First-principles data

ωB97M-V/SMD//B3LYP-D4 run on Si–N bond cleavage in the silicon nitride cluster model Si(NH₂)(OH)₂-NH₂ by F⁻ with NH₄⁺ in aqueous solution, 3 further explicit waters, etchant at 1 mol/L, its parts already together, associative path (remark: this method missed its lab check; ωB97M-V's Si-N barriers are far below those from measured etch rates) finished: gas-phase electronic contribution to ΔG‡ at 25 °C = -44.5 kJ mol⁻¹, implicit solvation term in ΔG‡ (25 °C) = 17.4 kJ mol⁻¹, vibrational zero-point term in the activation Gibbs energy at T = 25 °C = 13.9 kJ mol⁻¹, thermal contribution to the activation enthalpy (excluding zero-point energy) at 25 °C = -2.8 kJ mol⁻¹, entropic contribution (−TΔS‡) to the Gibbs free energy of activation at 25 °C = 56.8 kJ mol⁻¹
LAK on r2SCAN geometries run on ZnTe (F-43m) at a substitutional Sb doping level of 5.6×10²⁰ cm⁻³ (Te-site dopant fraction x = 3.12%), periodic array of neutral dopants, at the undoped r2SCAN+rVV10 lattice, no spin-orbit coupling (remark: the same calculation in HSE06 missed its lab check) finished: calculated doped-minus-undoped band gap difference using the host-like band edges = -0.104 eV
HISS + one-dimensional multiphonon theory with HSE06 coupling run on baddeleyite-type HfO₂, C–La complex (C_{O}–La_{Hf}), on the O site with 3 Hf neighbours at a mean 2.08 Å, net spin 1 μB at charge +2 and 2 μB at charge +1, in a metastable form at charge +2 (remark: it has rearranged away from the named sites; one charge is never the lowest (negative U); the host also self-traps holes; from an extrapolated curve; other routes probably dominate; such values missed their lab check badly, and real capture can be far faster) finished: direct multiphonon hole capture cross-section at room temperature, charge state +1 = 2.5e-24 cm²
LAK on r2SCAN geometries run on InAlP2 (P-4m2) with Cd on 6.25% of the In sites (6.8×10²⁰ cm⁻³), ordered alloy, periodic array of neutral dopants, at the undoped r2SCAN lattice, no spin-orbit coupling (remark: the same calculation in HSE06 missed its lab check) finished: conductivity effective mass of the undoped host with the same number of holes in the rigid-band model = 0.700 m₀, unscreened plasma frequency ħω_p (rigid-band model of the undoped host, same hole density) = 1.16 eV
PBEsol run on α-cristobalite SiO2(101) with 4.9 single silanols per nm², band of the Si-O stretch of O bonded to Si and Zr (one mode per cell) at the reacting site before the step Zr-O-H* + Hf(NMe2)4 → Zr-O-Hf(NMe2)3* + HNMe2 (earlier: ZrCl4 binds at O-H and loses Cl as HCl, then H2O replaces the grafted group's Cl with OH, releasing HCl (three times)), 1.6 nm² cell finished: average length of the stretching bonds = 1.621 Å
rev-vdW-DF2 run on C adatom on Si-precovered tetragonal WSi₂(112) (Si termination plus 14.5 Si adatoms/nm²), 1.24 nm² cell (remark: this method missed its lab check on clean surfaces; the search may have missed a lower arrangement of the layer) finished: reaction energy of formation from gaseous CH₄ and gaseous H₂ = 0.93 eV
LAK on r2SCAN geometries run on amorphous In-Zn oxide (In:Zn = 1:5), Zn atom (bonded to 4 O; 3.64 Å from the defect) at an O vacancy (charge 0; the missing O was bonded to 1 In and 3 Zn; nearest metals Zn at 1.5 Å, Zn at 2.0 Å, Zn at 2.4 Å, In at 2.5 Å and Zn at 3.1 Å) (remark: such values missed their lab check; a learned potential made the glass) finished: ⁶⁷Zn C_Q = 20.1 MHz
r2SCAN run on an O vacancy with added NH near the interface of Al2O3 on GaN(0001), 0.8 Å into the amorphous Al2O3 from interface 1, the Ga face, (0001), of GaN against Al2O3 (remark: one site in one model; a lower structure may be missing; not checked against measurements) finished: passivation reaction energy (negative if exothermic) exchanging atoms with N₂ molecules and H₂ molecules at a Fermi level at mid-gap of GaN = -2.25 eV, passivation reaction energy (negative if exothermic) from NH3, releasing H2 (Fermi level at mid-gap of GaN) = -1.26 eV
HSE06-D3(BJ)//r2SCAN+rVV10 with a CCSD(T) cluster correction run on β-Si₃N₄(0001) with a mixed termination of 6.0 NH₂ nm⁻² and 6.0 NH nm⁻², etch step (*N)2(*NH)SiF + HF(g) + H2O(g) → (*N)2SiF2···*NH2 + H2O(g) (HF adding across the Si-N back bond (to *NH), with H2O as the proton's relay; biaxially strained by -2%), 1.44 nm² cell (remark: r2SCAN+rVV10 missed its lab check on barriers; other bonds change too) finished: E_a (from the adsorbed state) = 1.54 eV, barrier height relative to the separated reactants = 0.34 eV, reverse energy barrier ΔE‡ relative to an intermediate = 0.89 eV, overall activation energy (maximum energy rise from any state to any later state, desorption included) = 1.59 eV
rev-vdW-DF2 run on Rh in place of one Si atom 4.5 Å below the Si-terminated IrSi(011) surface, axes b < a < c (remark: a whole plane shifted sideways, so it may depend on the slab's size) finished: vertical offset of Rh above the highest atoms of the clean substrate = -4.46 Å, Δr(Rh) relative to the lattice site = 0.56 Å, Rh–Ir NN distance = 2.50 Å, Rh–Si NN distance = 2.70 Å, net Bader charge of Rh = 0.01 e, maximum atomic displacement d_max in the host = 0.68 Å
HSE06 ΔSCF on r2SCAN geometries run on wurtzite GaN in #186, vacancy–H complex (V_{N}–Hᵢ), charge +2, atom: N with 4 Ga at 1.88 to 2.00 Å, 3.2 Å from the defect (remark: such values missed their lab check; the H fills the vacancy) finished: change in nitrogen 1s binding energy from its perfect-crystal value = 1.00 eV
r2SCAN run on amorphous 3:2:1 indium-gallium-zinc oxide, O atom (bonded to 2 In and 1 Ga; 3.36 Å from the defect) at an O vacancy holding one H (charge +1; as H on metal; the missing O was bonded to 3 In; nearest metals In at 2.0 Å, In at 2.5 Å, In at 3.2 Å, In at 3.3 Å and Ga at 3.5 Å) (remark: such values missed their lab check; a learned potential made the glass) finished: NQCC C_Q for ¹⁷O = 5.91 MHz, quadrupolar asymmetry = 0.64
HSE06 ΔSCF on r2SCAN geometries run on amorphous 2:1:2 indium-gallium-zinc oxide, In atom (neighbours O at 2.06, 2.06, 2.19 and 2.22 Å; H at 1.85 and 2.37 Å; nearest metal In at 3.12 Å; 1.85 Å from the defect) at an O vacancy holding two H (charge 0; as two H on metals; the missing O was bonded to 1 In, 1 Ga and 1 Zn; nearest metals Ga at 1.7 Å, Zn at 2.1 Å, In at 2.2 Å, Zn at 3.4 Å and Ga at 3.5 Å) (remark: not checked against measurements; a learned potential made the glass) finished: In 3d binding energy relative to the average for indium in the defect-free film = -0.13 eV
HSE06-D3(BJ)//r2SCAN+rVV10 run on H/Ge(001)-(2×1), reaction SiCl4(g) + H* → SiCl3* + HCl(g) (exchange with a surface group; the two bonds swap partners) at a surface Sn atom next to Ge, 2.56 nm² cell (remark: not checked against measurements) finished: reaction energy from separated reactants to separated products = 0.00 eV
HISS run on Ga DB (Sb_2O back-bonded) near Al₂O₃/GaSb(001) with Ga termination, 0.2 Å into the GaSb from interface 1, the upper cation-terminated (001) face of GaSb against Al2O3, total charge +1, reaction: Ga-H + H on an anion → bare Ga + H2 (remark: one path at one site in one model; the reactants have a lower arrangement; not checked against measurements) finished: forward reaction barrier = 0.45 eV, energy change of the reaction (products minus reactants) = 0.12 eV
r2SCAN run on excess Mo atom in non-crystalline Hf₂Si₂O₅N₂, charge +5, Fermi level at mid-gap, mean over cells' lowest sites (remark: not checked against measurements; a learned potential made the glass) finished: solution energy relative to bulk Mo = 5.09 eV, solution energy relative to a free molybdenum atom = -0.53 eV
HSE06 on r2SCAN+rVV10 geometries run on layered hexagonal Al₀.₇₅Sc₀.₂₅N (flatness imposed) with an As content of 4.17% on the anion sublattice, stress-free, one quasi-random Al36Sc12N46As2 cell (remark: not checked against measurements) finished: VBM relative to wurtzite, aligned at the anions = 1.01 eV, shift of the conduction band minimum from its wurtzite-phase value, referenced to the anions = -0.16 eV
optB88-vdW//rev-vdW-DF2 run on the reaction Mo(CH2CHCH2)Cp(CO)2* + O* → Mo(cyclo[CCHCHCHCH])(CH2CHCH2)(CO)2* + OH* on Mo(111) (remark: this method puts whole depositions too far uphill) finished: Δ_rE for separately adsorbed species = 0.48 eV
optB88-vdW//rev-vdW-DF2 run on reaction Ru(CH3)Cp(CO)2* → Ru(cyclo[CCHCHCHCH])(CH3)(CO)2* + H* on Ru(0001) precovered with 1.9 (Cp) per nm², 1.59 nm² cell (remark: the same calculation in rev-vdW-DF2 missed its lab check on clean surfaces' barriers) finished: E_a from the adsorbed reactant = 0.44 eV, apparent activation barrier, referenced to the gas-phase reactant = -2.30 eV
r2SCAN with HSE06 band edges run on ordered In₀.₅Al₀.₅P in #115, F atom occupying a P lattice site (F_{P}) finished: no-phonon line energy for electron trapping by the defect in charge state +2 = 1.36 eV, lattice reorganization energy λ (e⁻ capture, initial q = +2) = 0.47 eV, average vibrational quantum for electron capture by a centre of charge +2 = 21 meV, lower bound to the Huang-Rhys S factor for electron capture at a centre in charge state +2 = 22.2, classical electron capture barrier for charge state +2 = 0.41 eV, luminescence band width at room temperature for capture of an electron by the defect with charge +2 = 0.38 eV
r2SCAN+rVV10 run on amorphous-phase GeS₂, one NH3 molecule, at one cell's bottleneck, in a ring of 11 Ge and 11 S atoms, centred 2.4 Å from the nearest atom of the undisturbed glass, closest contact H to S 2.24 Å, at the transition state (remark: a learned potential made the glass; the barrier is only a lower bound for its path; a lower path may be missing) finished: guest harm. vib. freq. (highest, glass fixed) = 3570 cm⁻¹, 2nd highest harmonic eigenfrequency of the guest with the glass immobilised = 3550 cm⁻¹, ω_harm of the guest (3rd highest mode, fixed host) = 3430 cm⁻¹, 4th highest harmonic frequency of the guest (host atoms fixed) = 1630 cm⁻¹, 5th highest harmonic frequency of the guest (host atoms fixed) = 1620 cm⁻¹, 6th highest harmonic frequency of the guest (host atoms fixed) = 1020 cm⁻¹
HSE06 run on interstitial H in amorphous Ga-Sn oxide (Ga:Sn = 1:1), mean over sites (remark: a learned potential made the glass; not checked against measurements; only 5 of 12 sites gave a value) finished: minimum one-step migration barrier of H from a metal cation to a lattice oxygen, giving OH, in the -1 charge state = 0.62 eV
r2SCAN run on amorphous Ga-Zn-O with Ga:Zn = 1:5, Ga atom (bonded to 4 O; 3.22 Å from the defect) at an O vacancy with one H 2.8 Å away (charge -1; as H on metal; the missing O was bonded to 1 Ga and 2 Zn; the metals nearest to the vacant site are Zn at 1.5 Å, Ga at 1.6 Å, Zn at 1.9 Å, Zn at 3.2 Å and Zn at 3.5 Å) (remark: not checked against measurements; a learned potential made the glass; metals trap two of the electrons, and in HSE06 such forms are almost never as stable as charge +1; without the cell's charged background, about 0.2 eV higher per unit of positive charge; with the core hole its sign may differ) finished: initial-state Ga 1s core-level binding energy shift relative to the Ga average in the defect-free film = -0.02 eV, change in the atom's initial-state Ga 1s binding energy on introducing the defect = 0.02 eV
B3LYP-D4/C-PCM with no outer waters run on [La(C₃H₂O₄)(OH)(H₂O)₆](aq), distorted dodecahedral, singlet, ligand bound by 1 carboxyl O; ligand, in any protonation state: malonate finished: maximum harmonic vibrational wavenumber = 3841 cm⁻¹